When the reaction Mo(PhEt)(PhEt·H)* + H2 → MoH(PhEt)* + PhEt·H2 on amorphous SiO2 with 4.1 OH per nm², carrying the product of O-H* + Mo(PhEt)2 → O-Mo(PhEt)(PhEt·H)* (1.45 nm² cell, gas at 10 Pa) is calculated with transition-state theory on optB88-vdW//r2SCAN+rVV10 (remark: not checked against measurements; one patch of a glass that a learned potential made; the precursor's own reaction is doubtful; the slab has a lower form; with estimated vibrations), the Arrhenius activation energy of desorption of the gaseous product (250 °C) is 1.30 eV and the log10 of the rate constant of desorption of the gaseous product in s⁻¹ (250 °C) is 5.9.
We ran r2SCAN+rVV10 on the reaction HfH2* + F* + H2(g) → HfH3* + HF(g) at a top Hf atom (originally bonded to 5 F and 1 O) on amorphous HfO2 (6.7 F nm⁻²) (1.19 nm² cell) (remark: not checked against measurements; one patch of a glass that a learned potential made; the surface is metastable, as it has a lower form) and found that its reaction energy of the ligand's uptake is 2.14 eV.
We ran r2SCAN+rVV10 with HSE06 band edges on Mg(i) in alpha-As2Se3 (remark: a lower state may be missing; a charge may not be stable) and found that its transition level above valence band (+2/+1) is 1.33 eV and its transition level below conduction band (+2/+1) is 0.67 eV.
When a single gas-phase pair of neutral Co and Te atoms (lowest electronic state found, relative to the separate atoms) is calculated with scalar-relativistic Hartree-Fock (remark: not checked against measurements), the interaction energy (0.7 Å apart) is 663.8 eV, the interaction energy (0.8 Å apart) is 410.5 eV, the interaction energy (0.9 Å apart) is 261.8 eV, the interaction energy (1 Å apart) is 167.1 eV, the interaction energy (1.1 Å apart) is 106.9 eV and the interaction energy (1.2 Å apart) is 70.08 eV.
When the reaction N-H* + RuCpEt(CO)2 → N-RuEt(CO)2* + CpH (RuCpEt(CO)2 = dicarbonyl(cyclopentadienyl)(ethyl)ruthenium) at a full inhibitor layer of acetic acid (bound by AcOH + NH2* → C2H3O2* + NH3; 4.3 per nm²), less one molecule per cell, on a-Si3N4 surface bearing 4.3 NH2 groups and 4.3 NH groups per nm² (1.16 nm² cell, gas at 10 Pa) is calculated with transition-state theory on rev-vdW-DF2//r2SCAN+rVV10 (remark: not checked against measurements; its edge-sharing tetrahedra may be unusually reactive; one patch of a glass that a learned potential made; the slab has a lower form; with estimated vibrations), the log10 of the rate constant of the reaction from the adsorbed state in s⁻¹ (250 °C) is -10.4.
We ran r2SCAN on Fe-doped Σ9 (114)[1-10] symmetric tilt grain boundary in bcc Mo (one solute atom per 0.84 nm²) (remark: only its sign was checked against measurements) and found that its Rice-Wang change in the work of separation per solute atom (negative if embrittling) (solute left where the cleavage finds it) is -0.01 eV and its change in the work of separation per area (solute left where the cleavage finds it) is 0.00 J/m².
We ran rev-vdW-DF2//r2SCAN+rVV10 on the reaction Ge-H* + InMe3 → Ge-InMe2* + CH4 (ligand exchange on a hydrogen-ended surface) on Ge(100)-(2×1), with one H on each dimer atom (1.28 nm² cell) (remark: not checked against measurements) and found that its activation barrier (from the adsorbed state) is 0.78 eV, its transition-state energy (relative to the separated reactants) is 0.31 eV, its reverse barrier (from the adsorbed products) is 1.90 eV and its overall barrier (largest rise from any state to a later one, desorption included) is 0.78 eV.
When vapor-phase SiH2 insertion into a bond of WF6 producing W(SiH2F)F5 is calculated with transition-state theory with Eckart tunneling on PBE0-D3(BJ)//ωB97X-D3(BJ) (remark: the same calculation in ωB97M-V missed its lab check on rates; may be far slower at low pressure), the log10 of the rate constant in cm³ molecule⁻¹ s⁻¹ (100 °C, high-pressure limit) is -13.3, the log10 of the rate constant in cm³ molecule⁻¹ s⁻¹ (200 °C, high-pressure limit) is -13.1, the log10 of the rate constant in cm³ molecule⁻¹ s⁻¹ (300 °C, high-pressure limit) is -12.9 and the log10 of the rate constant in cm³ molecule⁻¹ s⁻¹ (400 °C, high-pressure limit) is -12.8.
We ran r2SCAN on an O atom (bonded to 2 In and 2 Zn; to 1 In and 3 Zn without the defect; 3.61 Å from the defect) at an O vacancy holding one H (charge -1; as H on metal; the missing O was bonded to 1 In and 3 Zn; nearest metals Zn at 1.6 Å, Zn at 1.8 Å, In at 2.0 Å, Zn at 2.1 Å and Zn at 3.5 Å) in amorphous In-Ga-Zn-O (In:Ga:Zn = 1:1:4) (remark: such values missed their lab check; a learned potential made the glass; it may ionize in a larger cell; metals trap two of the electrons, and in HSE06 such forms are almost never as stable as charge +1) and found that its quadrupole coupling C_Q of ¹⁷O is -1.45 MHz and its field-gradient asymmetry η is 0.32.
We ran ωB97M-V//ωB97X-D3(BJ) on O⁻ formation from gas-phase SeOF4⁻ by neutral loss of SeF4 (remark: not checked against measurements) and found that its dissociation energy at 0 K is 4.06 eV.
When cleavage of fluorine from surface-bound SiF3N(CH3)2, with SiF2N(CH3)2 and F both staying adsorbed, on NiSi2(111) terminated by silicon is calculated with harmonic transition-state theory on RPBE//rev-vdW-DF2 (remark: DFT didn't follow the whole path; the reactant is unbound in this method, so this means little), the log10 of the forward rate constant in s⁻¹ (200 °C) is 0.1, the log10 of the forward rate constant in s⁻¹ (300 °C) is 2.0 and the log10 of the forward rate constant in s⁻¹ (400 °C) is 3.2.
We ran r2SCAN+rVV10 on a 6-atom Pt cluster on bare α-Al2O3(0001) (lowest heaped or upright form) and found that its shortest Pt-Pt distance within the cluster is 2.46 Å, its shortest distance to a surface O atom is 2.11 Å, its net Bader charge on the cluster is -0.79 e, its net Hirshfeld spin moment on the cluster is 1.7 μB and its adhesion energy against the free cluster frozen in this shape (positive if bound) is 8.28 eV.
When an N dangling bond (back-bonded to two Ga and one Al) near the Al2O3/Al0.25Ga0.75N(0001) interface (1.1 Å into the Al0.25Ga0.75N from interface 2, the N face, (000-1), of Al0.25Ga0.75N against Al2O3, total charge +1, reaction: among the atoms of N-H + H on an anion, a step that breaks N-H and O-H and forms N-H and O-H) is calculated with r2SCAN (remark: one path at one site in one model; a more direct path may be much lower; more than one step, with one saddle converged; only H's modes are counted; not checked against measurements), the zero-point correction to the forward barrier (with hydrogen) is -0.163 eV, the zero-point correction to the forward barrier (with deuterium) is -0.115 eV, the zero-point correction to the reverse barrier (with hydrogen) is -0.163 eV, the zero-point correction to the reverse barrier (with deuterium) is -0.115 eV, the zero-point correction to the reaction energy (with hydrogen) is 0.000 eV and the zero-point correction to the reaction energy (with deuterium) is 0.000 eV.
We ran r2SCAN on a Ga atom (neighbours O at 1.84, 1.86 and 1.89 Å; H at 1.65 Å; nearest metal Zn at 2.86 Å; 1.65 Å from the defect) at an O vacancy holding two H (charge 0; as two H on metals; the missing O was bonded to 1 In and 2 Ga; nearest metals Ga at 1.6 Å, In at 2.2 Å, Ga at 2.5 Å, Zn at 2.9 Å and Ga at 3.6 Å) in InGaZnO4 (amorphous, low density, 5.53 g/cm³) (remark: not checked against measurements; a learned potential made the glass; with the core hole its sign may differ) and found that its initial-state Ga 1s binding-energy shift (relative to its element's mean in the defect-free film) is 0.17 eV and its initial-state Ga 1s binding-energy shift (relative to the same atom without the defect) is 0.09 eV.
When Si–N bond cleavage by HF together with H3O⁺ in the silicon nitride cluster model Si(NH2)(OH)2-NHSiH3 in aqueous solution (3 further explicit waters, etchant at 1 mol/L, its parts already together, associative path) is calculated with ωB97M-V/SMD//B3LYP-D4 (remark: this method missed its lab check), the electronic energy of the reactant complex relative to the separated reactants is -96.4 kJ/mol, the electronic energy of the first transition state relative to the separated reactants (Si-F forms) is -80.5 kJ/mol, the electronic energy of the first intermediate relative to the separated reactants (adduct) is -141.5 kJ/mol, the electronic energy of the second transition state relative to the separated reactants (H transfer) is -126.2 kJ/mol, the electronic energy of the second intermediate relative to the separated reactants (adduct) is -162.1 kJ/mol and the electronic energy of the product complex relative to the separated reactants is -199.3 kJ/mol.
When the gas-phase dissociation InMe(O2CH) → In(O2CH) + CH3 is calculated with ωB97M-V//ωB97X-D3(BJ) (remark: not checked against measurements), the bond dissociation energy at 0 K is 0.75 eV.